First-principles data

Calculations on NbTaMgBa3O9 (No. 156) with r2SCAN meta-GGA (remark: signs depend on the cell's orientation) yield a piezoelectric coefficient d15 of 4.4 pC/N, a piezoelectric coefficient d22 of 1.7 pC/N, a piezoelectric coefficient d31 of 0.4 pC/N and a piezoelectric coefficient d33 of 0.4 pC/N.
Calculations on InAuHf (No. 216) with r2SCAN meta-GGA (remark: signs depend on the cell's orientation) yield a piezoelectric coefficient d14 of 3.0 pC/N.
With r2SCAN+U and HSE06, we obtain for Sr4V4O11 (Pm) (remark: signs depend on the cell's orientation) a piezoelectric coefficient d31 of -4.1 pC/N, a piezoelectric coefficient d32 of 1.7 pC/N, a piezoelectric coefficient d33 of 0.8 pC/N and a piezoelectric coefficient d35 of -3.0 pC/N.
Calculations on FeMg2TeO6 (No. 1) with r2SCAN+U and HSE06 (remark: signs depend on the cell's orientation) yield a piezoelectric coefficient d11 of -1.5 pC/N, a piezoelectric coefficient d12 of 1.7 pC/N, a piezoelectric coefficient d13 of 0.0 pC/N, a piezoelectric coefficient d14 of 3.5 pC/N, a piezoelectric coefficient d15 of -2.6 pC/N and a piezoelectric coefficient d16 of 2.8 pC/N.
Calculations on C4H4Li2O6 (dilithium tartrate) (No. 9) with r2SCAN+rVV10 and r2SCAN (remark: signs depend on the cell's orientation) yield a piezoelectric coefficient d31 of 0.0 pC/N, a piezoelectric coefficient d32 of -0.8 pC/N, a piezoelectric coefficient d33 of 2.0 pC/N and a piezoelectric coefficient d35 of -9.4 pC/N.
With r2SCAN meta-GGA, we obtain for IrSnGaS2 (No. 8) (remark: signs depend on the cell's orientation) a piezoelectric coefficient d11 of -1.9 pC/N, a piezoelectric coefficient d12 of -2.8 pC/N, a piezoelectric coefficient d13 of 0.9 pC/N, a piezoelectric coefficient d15 of -1.5 pC/N, a piezoelectric coefficient d24 of -6.6 pC/N and a piezoelectric coefficient d26 of 1.0 pC/N.
With r2SCAN meta-GGA, we obtain for AlInSr2O5 (No. 36) (remark: signs depend on the cell's orientation) a piezoelectric coefficient d15 of 1.0 pC/N, a piezoelectric coefficient d24 of 5.8 pC/N, a piezoelectric coefficient d31 of -1.3 pC/N, a piezoelectric coefficient d32 of -3.1 pC/N and a piezoelectric coefficient d33 of 11.0 pC/N.
Calculations on Sm3Sb5O12 (No. 217) with r2SCAN meta-GGA (remark: signs depend on the cell's orientation) yield a piezoelectric coefficient d14 of 6.7 pC/N.
With r2SCAN meta-GGA, we obtain for In2Li2GeS6 (No. 9) (remark: signs depend on the cell's orientation) a piezoelectric coefficient d11 of 4.4 pC/N, a piezoelectric coefficient d12 of -2.8 pC/N, a piezoelectric coefficient d13 of -0.7 pC/N, a piezoelectric coefficient d15 of 4.3 pC/N, a piezoelectric coefficient d24 of 8.2 pC/N and a piezoelectric coefficient d26 of -7.1 pC/N.
With r2SCAN+rVV10 and r2SCAN, we obtain for Ca2ZnBiSb (Cmc21) (remark: signs depend on the cell's orientation) a piezoelectric coefficient d15 of -2.5 pC/N, a piezoelectric coefficient d24 of -12.0 pC/N, a piezoelectric coefficient d31 of -7.7 pC/N, a piezoelectric coefficient d32 of -12.7 pC/N and a piezoelectric coefficient d33 of 34.5 pC/N.
Calculations on half-Heusler NiGdSb with r2SCAN and HSE06 (remark: signs depend on the cell's orientation) yield a piezoelectric coefficient d14 of 8.1 pC/N.
With r2SCAN meta-GGA, we obtain for LiH2PO4 (monolithium phosphate) (No. 33) (remark: signs depend on the cell's orientation) a piezoelectric coefficient d15 of 0.5 pC/N, a piezoelectric coefficient d24 of 7.6 pC/N, a piezoelectric coefficient d31 of 0.5 pC/N, a piezoelectric coefficient d32 of 0.7 pC/N and a piezoelectric coefficient d33 of 3.7 pC/N.
With r2SCAN meta-GGA, we obtain for Al2CS (No. 122) (remark: signs depend on the cell's orientation) a piezoelectric coefficient d14 of 0.4 pC/N and a piezoelectric coefficient d36 of 1.6 pC/N.
With r2SCAN meta-GGA, we obtain for SnCuLa3S7 (No. 173) (remark: signs depend on the cell's orientation) a piezoelectric coefficient d14 of 0.7 pC/N, a piezoelectric coefficient d15 of 4.0 pC/N, a piezoelectric coefficient d31 of 24.4 pC/N and a piezoelectric coefficient d33 of -64.3 pC/N.
Calculations on Sm4Na5Si4O16F (No. 82) with r2SCAN meta-GGA (remark: signs depend on the cell's orientation) yield a piezoelectric coefficient d14 of -1.0 pC/N, a piezoelectric coefficient d15 of -0.4 pC/N, a piezoelectric coefficient d31 of -2.1 pC/N and a piezoelectric coefficient d36 of -6.1 pC/N.
Calculations on Al5CuSe8 (No. 5) with r2SCAN meta-GGA (remark: signs depend on the cell's orientation) yield a piezoelectric coefficient d14 of 0.4 pC/N, a piezoelectric coefficient d16 of 1.6 pC/N, a piezoelectric coefficient d21 of 1.3 pC/N, a piezoelectric coefficient d22 of -0.8 pC/N, a piezoelectric coefficient d23 of -0.8 pC/N and a piezoelectric coefficient d25 of -0.4 pC/N.
With r2SCAN+rVV10 and r2SCAN, we obtain for In2Se3 (Imm2) (remark: signs depend on the cell's orientation) a piezoelectric coefficient d15 of -2.5 pC/N, a piezoelectric coefficient d24 of 15.2 pC/N, a piezoelectric coefficient d31 of -1.3 pC/N, a piezoelectric coefficient d32 of 4.5 pC/N and a piezoelectric coefficient d33 of -1.3 pC/N.
Calculations on Ga5CuS8 (No. 5) with r2SCAN meta-GGA (remark: signs depend on the cell's orientation) yield a piezoelectric coefficient d14 of 0.7 pC/N, a piezoelectric coefficient d16 of 1.3 pC/N, a piezoelectric coefficient d21 of 1.3 pC/N, a piezoelectric coefficient d22 of -0.6 pC/N, a piezoelectric coefficient d23 of -1.0 pC/N and a piezoelectric coefficient d25 of 0.4 pC/N.
Calculations on Al5O6(BO3) (Cmc21) with r2SCAN meta-GGA (remark: signs depend on the cell's orientation) yield a piezoelectric coefficient d15 of 0.2 pC/N, a piezoelectric coefficient d24 of 1.3 pC/N, a piezoelectric coefficient d31 of -0.1 pC/N, a piezoelectric coefficient d32 of 0.9 pC/N and a piezoelectric coefficient d33 of -0.9 pC/N.
Calculations on Au2SrF8 (No. 97) with r2SCAN meta-GGA (remark: signs depend on the cell's orientation) yield a piezoelectric coefficient d14 of 0.9 pC/N.
Calculations on MoVSc2O6 (No. 146) with r2SCAN+U and HSE06 (remark: signs depend on the cell's orientation) yield a piezoelectric coefficient d11 of -1.6 pC/N, a piezoelectric coefficient d14 of -2.8 pC/N, a piezoelectric coefficient d15 of -11.5 pC/N, a piezoelectric coefficient d22 of -3.3 pC/N, a piezoelectric coefficient d31 of -1.1 pC/N and a piezoelectric coefficient d33 of 2.7 pC/N.
Calculations on Sc5AgS8 (No. 216) with r2SCAN meta-GGA (remark: signs depend on the cell's orientation) yield a piezoelectric coefficient d14 of -2.7 pC/N.
Calculations on YSiF7 (No. 4) with r2SCAN meta-GGA (remark: signs depend on the cell's orientation) yield a piezoelectric coefficient d34 of 0.2 pC/N and a piezoelectric coefficient d36 of -0.1 pC/N.
Calculations on InYTeS (No. 160) with r2SCAN+rVV10 and r2SCAN (remark: signs depend on the cell's orientation) yield a piezoelectric coefficient d15 of 27.9 pC/N, a piezoelectric coefficient d22 of 0.3 pC/N, a piezoelectric coefficient d31 of 13.5 pC/N and a piezoelectric coefficient d33 of -7.6 pC/N.